Relaxed structures from a DFT study of randomly placed Ni atoms on Cu sites in CuAl2 (I4/mcm); 24.8 per 100 lattice sites, or 74% of the Cu sites

They can include metastable forms, forms that only their symmetry keeps from distorting, and reference structures, such as a clean host or a free molecule. Many lattices were held, and may come from another functional. Learned potentials proposed many of the starting structures, and made any amorphous part.

A periodic cell (140 Al, 18 Cu and 52 Ni atoms), relaxed in PBEsol with the lattice free:
210
Lattice="-11.7472 -5.8505 4.7307 -5.8874 11.726 -4.7339 -2.965 -8.8844 -12.0202" pbc="T T T"
Cu -8.852 2.868 -15.554
Al -7.83 -1.028 -14.374
Al -9.814 0.881 -14.353
Ni -8.818 -3.006 -13.221
Cu -11.788 -0.085 -13.152
Ni -8.838 2.86 -13.184
Al -18.608 -2.011 -12.059
Al -3.982 -6.89 -12.031
Al -7.86 -4.965 -12.001
Al -13.825 -4.93 -12.012
Al -4.964 -4.018 -12.023
Al -16.677 -3.942 -12.005
Al -10.748 -3.919 -12.023
Al -6.879 -2.024 -11.979
Al -9.768 -1.066 -11.955
Al -15.71 -1.039 -12.02
Al -7.862 0.915 -11.969
Al -6.895 3.857 -11.955
Al -9.814 4.822 -11.968
Al -12.78 -2.076 -11.946
Al -13.759 0.892 -11.935
Al -10.768 1.915 -11.936
Ni -17.65 -5.938 -10.878
Cu -11.785 -5.943 -10.854
Ni -8.83 -8.871 -10.814
Ni -5.905 -5.947 -10.807
Ni -14.747 -2.993 -10.799
Ni -8.814 -3.03 -10.798
Ni -11.765 -0.078 -10.776
Ni -5.908 -0.068 -10.754
Ni -8.829 2.894 -10.769
Al -12.784 -9.806 -9.653
Al -9.776 -10.805 -9.62
Al -6.892 -9.821 -9.637
Al -16.683 -7.882 -9.649
Al -10.766 -7.928 -9.609
Al -4.95 -7.88 -9.588
Al -13.785 -6.93 -9.634
Al -7.854 -6.921 -9.61
Al -15.711 -4.951 -9.633
Al -9.775 -4.952 -9.603
Al -3.96 -4.995 -9.591
Al -18.604 -4.002 -9.626
Al -6.872 -3.993 -9.606
Al -12.797 -3.936 -9.61
Al -10.776 -2.08 -9.616
Al -16.702 -2.015 -9.615
Al -4.937 -2.044 -9.592
Al -7.896 -1.074 -9.608
Al -19.589 -1.006 -9.609
Al -13.784 -1.035 -9.625
Al -15.743 0.861 -9.6
Al -9.756 0.934 -9.593
Al -12.686 1.921 -9.608
Al -6.894 1.934 -9.605
Al -10.766 3.872 -9.554
Al -7.855 4.837 -9.551
Ni -11.771 -11.798 -8.519
Ni -11.782 -5.923 -8.49
Ni -14.734 -8.869 -8.434
Ni -8.818 -8.866 -8.391
Ni -17.662 -5.939 -8.447
Ni -5.892 -5.929 -8.41
Ni -14.749 -2.985 -8.403
Ni -8.817 -3.011 -8.379
Ni -17.667 -0.052 -8.408
Cu -11.775 -0.06 -8.392
Cu -5.905 -0.045 -8.384
Cu -14.722 2.915 -8.402
Ni -8.81 2.891 -8.347
Ni -5.911 5.845 -8.349
Al -13.716 -10.861 -7.305
Al -10.84 -9.855 -7.285
Al -12.716 -7.857 -7.286
Al -15.726 -6.869 -7.272
Al -9.839 -6.85 -7.271
Al -13.733 -4.993 -7.269
Al -16.721 -3.99 -7.262
Al -10.829 -3.981 -7.263
Al -6.832 -7.864 -7.231
Al -7.819 -4.988 -7.216
Al -1.972 -4.928 -7.217
Al -4.889 -3.969 -7.226
Al -12.759 -2.068 -7.249
Al -6.838 -2.04 -7.185
Al -3.895 -1.051 -7.195
Al -15.728 -0.991 -7.25
Al -9.739 -1.037 -7.24
Al -13.803 0.937 -7.167
Al -7.864 0.925 -7.16
Al -16.721 1.915 -7.183
Al -10.792 1.975 -7.219
Al -4.896 1.959 -7.167
Al -6.837 3.906 -7.164
Al -9.805 4.888 -7.183
Al -12.716 3.89 -7.141
Al -7.848 6.82 -7.124
Ni -11.782 -11.797 -6.094
Cu -14.703 -8.863 -6.077
Ni -11.781 -5.897 -6.062
Cu -8.853 -8.819 -6.02
Ni -5.858 -5.905 -6.02
Cu -14.734 -2.967 -6.037
Cu -8.832 -3.001 -5.994
Ni -2.943 -2.987 -6.016
Cu -11.744 -0.059 -6.032
Ni -17.667 -0.046 -6.017
Ni -5.878 -0.035 -6.018
Ni -14.728 2.926 -5.996
Cu -8.826 2.905 -5.958
Ni -11.736 5.844 -5.969
Ni -5.891 5.842 -5.929
Ni -8.849 8.774 -5.936
Al -12.711 -9.851 -4.873
Al -13.723 -6.846 -4.853
Al -10.885 -7.824 -4.849
Al -7.79 -6.797 -4.829
Al -9.829 -4.981 -4.803
Al -15.678 -4.945 -4.843
Al -3.924 -4.908 -4.818
Al -12.718 -3.955 -4.843
Al -6.808 -3.951 -4.789
Al -16.708 -1.961 -4.789
Al -10.804 -2.019 -4.757
Al -4.879 -1.979 -4.817
Al -13.761 -0.972 -4.796
Al -7.807 -0.98 -4.786
Al -1.968 -1.039 -4.805
Al -15.722 0.937 -4.836
Al -3.917 0.957 -4.81
Al -18.647 1.908 -4.818
Al -6.81 1.919 -4.763
Al -12.728 1.97 -4.837
Al -4.873 3.857 -4.805
Al -13.722 4.938 -4.822
Al -7.863 4.892 -4.751
Al -6.89 7.852 -4.768
Al -9.767 0.919 -4.744
Al -10.815 3.906 -4.734
Al -9.789 6.833 -4.742
Ni -14.694 -8.841 -3.706
Ni -14.712 -2.956 -3.669
Ni -11.78 -0.011 -3.656
Ni -11.787 -5.898 -3.645
Ni -5.852 -5.905 -3.624
Ni -8.805 -2.97 -3.612
Ni -2.937 -2.966 -3.605
Ni -5.838 -0.031 -3.61
Cu -14.719 2.947 -3.599
Ni -8.805 2.917 -3.571
Ni -2.939 2.91 -3.589
Ni -11.771 5.871 -3.581
Cu -5.857 5.858 -3.566
Ni -8.819 8.794 -3.513
Al -12.755 -7.85 -2.479
Al -13.744 -4.897 -2.465
Al -10.82 -3.94 -2.469
Al -12.742 -1.975 -2.454
Al -9.816 -0.954 -2.459
Al -9.833 -6.819 -2.431
Al -7.81 -4.95 -2.449
Al -4.881 -3.946 -2.415
Al -6.818 -1.967 -2.437
Al -1.005 -1.957 -2.38
Al -15.686 -0.975 -2.44
Al -3.925 -1.026 -2.408
Al -13.7 0.899 -2.438
Al -7.806 0.916 -2.419
Al -1.967 0.977 -2.374
Al -16.74 1.918 -2.42
Al -10.826 1.933 -2.446
Al -4.879 1.921 -2.404
Al -6.83 3.867 -2.371
Al -12.662 3.952 -2.395
Al -3.884 4.848 -2.366
Al -9.802 4.925 -2.409
Al -15.744 4.975 -2.407
Al -13.705 6.81 -2.364
Al -10.817 7.815 -2.386
Al -7.842 6.824 -2.346
Ni -11.804 -5.874 -1.266
Ni -14.682 -2.938 -1.264
Cu -8.822 -2.944 -1.223
Ni -11.767 -0.011 -1.245
Ni -5.849 -0.022 -1.214
Cu -14.681 2.948 -1.249
Cu -8.835 2.918 -1.181
Ni -2.963 2.916 -1.189
Ni -11.746 5.892 -1.18
Al -10.839 -7.819 -0.085
Al -9.875 -4.957 -0.05
Al -12.763 -3.937 -0.066
Al -6.78 -3.937 -0.055
Al -4.891 -1.951 0.019
Al -10.864 -1.935 -0.038
Al -13.715 -0.992 -0.05
Al -2.01 -0.999 -0.013
Al -7.784 -0.899 -0.025
Al -9.846 0.889 -0.024
Al -15.638 0.963 -0.042
Al -3.915 0.98 0.016
Al -12.699 1.931 -0.018
Al -6.776 1.924 -0.017
Al -16.67 3.898 -0.014
Ni -11.803 -5.871 1.145
Cu -8.818 -2.928 1.132
Ni -11.78 -0.002 1.181
Al -10.829 -3.909 2.358
Al -12.745 -1.943 2.362
Ni -11.776 -5.855 3.568

A periodic cell (140 Al, 18 Cu and 52 Ni atoms), relaxed in PBEsol with the lattice free:
210
Lattice="-2.9774 -2.9088 -11.9341 -2.9539 -14.6393 2.4038 -14.8452 2.9373 2.3699" pbc="T T T"
Ni -5.91 -5.806 -10.774
Ni -8.944 -2.895 -10.762
Ni -2.953 -2.902 -10.723
Al -9.863 -10.756 -9.585
Al -6.87 -9.748 -9.573
Al -10.914 -7.775 -9.578
Al -7.896 -6.751 -9.587
Al -9.918 -4.857 -9.562
Al -3.978 -4.843 -9.553
Al -12.845 -3.887 -9.587
Al -6.955 -3.864 -9.567
Al -10.896 -1.926 -9.557
Al -13.836 -0.915 -9.585
Al -6.882 -15.598 -9.502
Al -7.861 -12.636 -9.512
Al -4.987 -7.749 -9.529
Ni -8.888 -14.613 -8.353
Ni -14.842 -8.754 -8.39
Cu -17.82 -5.824 -8.356
Ni -11.882 -5.823 -8.366
Ni -5.944 -5.793 -8.364
Cu -14.855 -2.901 -8.362
Ni -8.933 -2.91 -8.362
Cu -11.873 -11.71 -8.338
Ni -5.914 -11.703 -8.343
Cu -8.899 -8.755 -8.348
Ni -2.996 -2.918 -8.337
Al -18.81 -13.622 -7.151
Al -7.863 -10.79 -7.17
Al -19.762 -10.705 -7.164
Al -16.81 -9.733 -7.162
Al -4.944 -9.745 -7.151
Al -18.824 -7.819 -7.154
Al -12.875 -7.793 -7.181
Al -6.859 -7.739 -7.179
Al -15.813 -6.82 -7.156
Al -3.961 -6.817 -7.153
Al -9.941 -6.731 -7.175
Al -7.911 -4.855 -7.161
Al -10.891 -3.882 -7.162
Al -6.978 -1.971 -7.178
Al -9.923 -0.965 -7.156
Al -7.893 -16.569 -7.137
Al -10.87 -15.589 -7.148
Al -12.892 -13.691 -7.125
Al -6.911 -13.671 -7.148
Al -15.847 -12.668 -7.148
Al -9.85 -12.678 -7.122
Al -13.908 -10.712 -7.149
Al -10.943 -9.729 -7.139
Al -13.835 -4.893 -7.148
Al -16.843 -3.855 -7.117
Al -4.939 -3.883 -7.132
Al -12.855 -1.913 -7.133
Al -15.866 -0.92 -7.132
Ni -14.861 -14.638 -5.958
Ni -11.891 -11.704 -5.964
Ni -5.929 -11.705 -5.961
Ni -14.855 -8.757 -5.985
Cu -8.881 -8.756 -5.997
Ni -11.888 -5.859 -5.969
Ni -17.842 -5.842 -5.993
Ni -5.937 -5.832 -5.964
Ni -14.841 -2.907 -5.974
Ni -11.873 0.032 -5.969
Ni -8.882 -14.641 -5.936
Ni -17.805 -11.69 -5.95
Ni -8.921 -2.916 -5.95
Ni -2.979 -2.925 -5.916
Al -10.9 -13.686 -4.819
Al -16.811 -13.642 -4.753
Al -4.976 -13.643 -4.768
Al -13.891 -12.687 -4.793
Al -7.878 -12.643 -4.776
Al -9.879 -10.757 -4.797
Al -3.986 -10.776 -4.784
Al -15.841 -10.713 -4.772
Al -18.804 -9.75 -4.764
Al -12.891 -9.711 -4.82
Al -16.82 -7.794 -4.789
Al -10.915 -7.794 -4.759
Al -4.988 -7.794 -4.793
Al -13.854 -6.811 -4.781
Al -7.895 -6.776 -4.751
Al -15.871 -4.91 -4.81
Al -9.931 -4.923 -4.8
Al -3.974 -4.933 -4.768
Al -12.834 -3.913 -4.8
Al -6.905 -3.91 -4.784
Al -16.87 -1.928 -4.79
Al -10.944 -1.923 -4.787
Al -13.844 -0.904 -4.79
Al -7.958 -0.926 -4.778
Al -15.874 0.953 -4.781
Al -6.893 -15.632 -4.749
Al -19.76 -12.664 -4.745
Al -6.884 -9.771 -4.748
Al -4.988 -1.976 -4.745
Cu -8.897 -14.615 -3.565
Cu -11.883 -11.705 -3.587
Ni -14.824 -8.77 -3.6
Ni -8.91 -8.785 -3.623
Cu -2.965 -8.803 -3.58
Ni -17.819 -5.85 -3.575
Ni -11.887 -5.85 -3.572
Cu -14.838 -2.928 -3.61
Cu -8.938 -2.939 -3.597
Ni -11.898 0.012 -3.55
Ni -17.8 -11.693 -3.546
Ni -5.932 -11.716 -3.55
Ni -5.941 -5.864 -3.547
Cu -2.957 -2.941 -3.545
Al -4.957 -15.574 -2.352
Al -15.788 -12.679 -2.388
Al -13.879 -10.689 -2.374
Al -7.908 -10.732 -2.385
Al -4.98 -9.76 -2.351
Al -16.787 -9.695 -2.412
Al -10.845 -9.707 -2.387
Al -12.87 -7.805 -2.392
Al -6.953 -7.848 -2.415
Al -15.799 -6.829 -2.432
Al -9.902 -6.828 -2.396
Al -3.951 -6.811 -2.382
Al -1.94 -4.976 -2.382
Al -13.834 -4.92 -2.359
Al -7.945 -4.917 -2.377
Al -16.833 -3.876 -2.404
Al -10.922 -3.923 -2.362
Al -5.012 -3.89 -2.393
Al -12.843 -1.97 -2.389
Al -6.919 -1.967 -2.407
Al -15.813 -0.937 -2.393
Al -9.886 -0.937 -2.388
Al -3.955 -0.875 -2.42
Al -13.87 0.977 -2.385
Al -12.889 -13.688 -2.348
Al -6.886 -13.644 -2.334
Al -9.878 -12.637 -2.341
Al -3.964 -12.616 -2.346
Ni -8.918 -14.63 -1.182
Cu -17.803 -11.673 -1.194
Ni -11.882 -11.665 -1.228
Ni -14.849 -8.762 -1.199
Ni -8.889 -8.772 -1.202
Ni -2.954 -8.784 -1.225
Ni -11.862 -5.869 -1.167
Cu -5.937 -5.869 -1.164
Ni -14.839 -2.923 -1.233
Ni -8.899 -2.913 -1.232
Cu -2.974 -2.908 -1.213
Cu -11.876 0.025 -1.175
Cu -5.956 0.027 -1.201
Ni -5.931 -11.692 -1.144
Al -4.896 -13.694 -0.013
Al -10.931 -13.631 -0.038
Al -13.835 -12.621 -0.023
Al -7.94 -12.633 -0.032
Al -15.783 -10.7 0.02
Al -9.906 -10.729 -0.008
Al -3.904 -10.719 -0.021
Al -12.863 -9.732 -0.006
Al -6.945 -9.707 -0.014
Al -4.91 -7.865 0.035
Al -16.781 -7.837 0.015
Al -10.843 -7.848 -0.015
Al -13.866 -6.845 -0.021
Al -7.945 -6.846 0.046
Al -2.003 -6.847 -0.037
Al -15.772 -4.873 0.002
Al -9.846 -4.866 -0.038
Al -6.933 -3.852 0.014
Al -0.953 -3.862 -0.011
Al -12.877 -3.843 -0.036
Al -10.869 -1.992 0.011
Al -4.963 -1.964 0.029
Al -13.905 -0.97 0.016
Al -7.964 -0.978 0.001
Al -1.945 -0.91 0.006
Al -15.739 1.031 -0.026
Al -9.866 1.013 0.003
Al -3.918 -4.904 0.054
Ni -17.772 -11.674 1.164
Ni -11.872 -11.703 1.18
Cu -5.91 -11.71 1.208
Ni -14.809 -8.766 1.201
Ni -8.904 -8.803 1.218
Ni -2.928 -8.797 1.186
Ni -5.925 -5.856 1.204
Cu -11.856 -5.849 1.18
Ni -14.839 -2.922 1.205
Ni -8.906 -2.932 1.175
Ni -11.869 0.027 1.186
Al -12.844 -1.962 2.321
Al -13.873 1.025 2.346
Al -6.91 -13.684 2.448
Al -15.822 -12.604 2.416
Al -9.92 -12.636 2.404
Al -7.908 -10.768 2.403
Al -13.826 -10.722 2.385
Al -10.907 -9.761 2.362
Al -16.79 -9.731 2.385
Al -12.873 -7.837 2.416
Al -15.817 -6.82 2.371
Al -9.864 -6.814 2.395
Al -13.858 -4.895 2.374
Al -10.861 -3.852 2.401
Ni -17.8 -11.66 3.578
Ni -11.857 -11.68 3.583
Ni -14.835 -8.776 3.593

A periodic cell (140 Al, 18 Cu and 52 Ni atoms), relaxed in PBEsol with the lattice free:
210
Lattice="11.7503 -5.8672 0.0014 -2.9641 -8.8575 11.9482 -2.9713 -8.8658 -11.9559" pbc="T T T"
Ni 8.759 -14.721 -10.778
Al 6.824 -13.749 -9.57
Al 1.975 -10.877 -9.56
Al -1.038 -9.745 -9.566
Al 3.917 -12.765 -9.539
Ni 2.901 -14.764 -8.391
Ni 8.765 -14.712 -8.362
Cu -0.053 -11.793 -8.378
Ni 5.855 -11.815 -8.354
Cu 2.921 -8.85 -8.384
Al 6.823 -15.734 -7.18
Al -1.055 -13.819 -7.176
Al 4.862 -13.779 -7.164
Al 1.96 -12.819 -7.167
Al 7.805 -12.769 -7.151
Al 3.889 -10.863 -7.159
Al -2.051 -10.817 -7.158
Al 6.79 -9.843 -7.186
Al -1.034 -7.893 -7.188
Al 0.925 -9.812 -7.141
Ni 5.838 -17.705 -6.006
Ni 2.894 -14.784 -5.981
Ni -0.037 -11.837 -6.016
Ni 5.846 -11.791 -5.955
Ni -2.968 -8.864 -5.952
Ni 2.913 -8.834 -6.018
Cu -0.019 -5.882 -5.963
Al 6.808 -19.659 -4.785
Al 1.889 -16.709 -4.768
Al 7.762 -16.743 -4.807
Al -1.04 -15.759 -4.776
Al 4.845 -15.742 -4.781
Al 0.938 -13.783 -4.794
Al 6.785 -13.791 -4.821
Al -1.987 -12.81 -4.792
Al 3.842 -12.822 -4.8
Al 1.942 -10.824 -4.815
Al 7.827 -10.806 -4.782
Al -0.973 -9.865 -4.823
Al 4.861 -9.788 -4.836
Al 0.976 -7.908 -4.768
Al 6.792 -7.814 -4.753
Al -1.998 -6.881 -4.761
Al 3.9 -6.874 -4.803
Al -0.958 -3.902 -4.709
Ni 5.82 -17.696 -3.602
Ni -2.971 -14.755 -3.566
Ni 2.89 -14.759 -3.56
Cu 8.765 -14.758 -3.579
Ni -0.028 -11.795 -3.619
Cu 5.842 -11.786 -3.594
Ni 2.939 -8.861 -3.609
Ni 8.768 -8.812 -3.608
Ni -0.009 -5.923 -3.58
Al 4.876 -19.645 -2.369
Al -1.993 -16.752 -2.397
Al 3.874 -16.765 -2.41
Al 0.887 -15.758 -2.393
Al -4.955 -15.735 -2.442
Al 6.766 -15.75 -2.365
Al 4.874 -13.776 -2.393
Al -0.98 -13.744 -2.42
Al -3.976 -12.757 -2.422
Al 1.913 -12.755 -2.428
Al -1.97 -10.882 -2.376
Al 3.861 -10.79 -2.38
Al 9.719 -10.789 -2.421
Al 0.97 -9.851 -2.417
Al 6.847 -9.764 -2.372
Al -0.974 -7.918 -2.388
Al 10.743 -7.878 -2.416
Al 4.869 -7.841 -2.398
Al 1.99 -6.907 -2.428
Al 7.829 -6.843 -2.385
Al 3.892 -4.897 -2.364
Al 0.989 -3.891 -2.403
Al 1.872 -18.643 -2.35
Al 7.837 -12.755 -2.343
Ni 2.891 -20.642 -1.23
Ni -0.073 -17.694 -1.161
Ni 5.823 -17.715 -1.194
Cu -2.989 -14.749 -1.195
Cu 2.891 -14.744 -1.182
Ni -0.016 -11.805 -1.212
Ni 5.841 -11.767 -1.237
Ni -2.976 -8.898 -1.203
Ni 2.916 -8.856 -1.211
Ni 8.811 -8.817 -1.186
Cu -0.005 -5.908 -1.203
Ni 5.853 -5.889 -1.172
Ni 2.92 -2.925 -1.168
Al 6.817 -7.878 -0.056
Al 4.833 -21.578 0.007
Al 0.929 -19.719 -0.019
Al 6.768 -19.634 0.036
Al -2.056 -18.658 -0.029
Al 3.866 -18.682 0.004
Al 1.918 -16.779 -0.015
Al 7.774 -16.756 -0.027
Al 4.937 -15.768 0.002
Al -0.988 -15.699 0.022
Al 0.867 -13.723 -0.001
Al 6.756 -13.745 -0.043
Al -1.974 -12.735 0.022
Al 3.924 -12.688 -0.012
Al 1.936 -10.824 -0.01
Al 7.798 -10.835 -0.037
Al -0.973 -9.849 -0.038
Al 4.89 -9.812 -0.008
Al 0.984 -7.957 -0.01
Al -2.047 -6.904 -0.048
Al 3.865 -6.908 -0.022
Al 9.758 -6.831 0.001
Al 2.016 -4.921 -0.02
Al 7.874 -4.879 -0.031
Al -0.978 -3.88 -0.044
Al 4.919 -3.884 -0.031
Al 0.947 -1.988 0.024
Al -3.96 -16.721 0.066
Ni 2.878 -20.656 1.184
Cu -0.054 -17.712 1.221
Ni 5.821 -17.691 1.218
Ni -2.984 -14.72 1.181
Cu 2.917 -14.732 1.163
Cu 8.76 -14.745 1.181
Ni -0.027 -11.776 1.197
Ni 5.867 -11.781 1.184
Ni 2.934 -8.857 1.189
Cu 8.794 -8.842 1.194
Cu -0.028 -5.926 1.157
Cu 5.88 -5.894 1.19
Cu 2.934 -2.946 1.226
Al 4.844 -19.66 2.399
Al 1.999 -18.716 2.384
Al -2.097 -16.681 2.388
Al 3.872 -16.736 2.413
Al -4.968 -15.718 2.391
Al 0.936 -15.661 2.394
Al 6.777 -15.746 2.411
Al -1.022 -13.759 2.385
Al 4.903 -13.716 2.395
Al -3.962 -12.78 2.401
Al 1.924 -12.722 2.391
Al 7.786 -12.735 2.398
Al -1.974 -10.852 2.403
Al 3.905 -10.813 2.378
Al 9.749 -10.837 2.418
Al 0.972 -9.829 2.376
Al 6.809 -9.844 2.401
Al -0.992 -7.9 2.408
Al 4.877 -7.908 2.402
Al 10.805 -7.806 2.402
Al 1.981 -6.907 2.392
Al 7.854 -6.854 2.43
Al 3.891 -4.985 2.414
Al 0.889 -3.938 2.395
Ni 2.903 -14.714 3.546
Ni 5.821 -17.686 3.62
Ni -2.982 -14.743 3.606
Ni 8.776 -14.725 3.554
Ni -0.018 -11.789 3.585
Ni 5.847 -11.781 3.602
Ni 2.921 -8.862 3.587
Ni 8.811 -8.837 3.561
Ni -0.009 -5.92 3.557
Al 6.788 -19.658 4.748
Al 4.84 -15.665 4.748
Al 1.96 -16.677 4.775
Al 7.827 -16.664 4.757
Al -0.998 -15.7 4.767
Al 0.956 -13.745 4.768
Al 6.84 -13.742 4.785
Al -1.963 -12.754 4.766
Al 3.895 -12.768 4.778
Al 1.911 -10.787 4.786
Al 7.813 -10.799 4.774
Al -1.011 -9.837 4.776
Al 4.871 -9.833 4.784
Al 0.964 -7.862 4.771
Al 6.849 -7.86 4.768
Al -1.966 -6.912 4.767
Al 3.922 -6.894 4.77
Al -0.986 -3.963 4.761
Cu 5.839 -17.656 5.976
Ni 2.895 -14.727 5.966
Ni -0.03 -11.792 5.98
Ni 5.855 -11.786 6.001
Ni -2.955 -8.868 5.971
Ni 2.91 -8.829 5.973
Ni -0.024 -5.915 5.98
Al 6.87 -9.793 7.135
Al 6.846 -15.661 7.205
Al 4.829 -13.777 7.153
Al -0.979 -13.745 7.208
Al 1.925 -12.784 7.175
Al 7.854 -12.781 7.154
Al -1.981 -10.814 7.179
Al 3.864 -10.772 7.151
Al 0.969 -9.841 7.187
Al -0.999 -7.869 7.176
Ni 2.883 -14.724 8.379
Ni -0.005 -11.794 8.375
Cu 5.84 -11.768 8.364
Ni -2.953 -8.86 8.393
Ni 2.919 -8.853 8.373
Al -0.961 -9.843 9.546
Al 6.804 -13.765 9.558
Al 3.847 -12.789 9.592
Al 1.938 -10.801 9.592
Cu -2.944 -8.847 10.757
